DFT results

Compound  Case  Theory  Remark  N 1s binding energy (referenced to the vacuum level of the adsorbate-free surface, calibrated to one measured line) [eV]
dried amorphous SiO2 surface with strained, exposed Si and a free OH density of 1.4 nm⁻²  N atom (bonded to 2 C and Si, and to Si of the surface) of intact adsorbed SiH2(NEt2)2, adsorbate coverage of 0.69 per nm²  HSE06 ΔSCF on r2SCAN+rVV10 geometries  its lab check passed, but had no case like this; one small patch, and a learned potential made the glass; the surface is metastable, as it has a lower form; at best metastable, as a reacted form is lower  405.97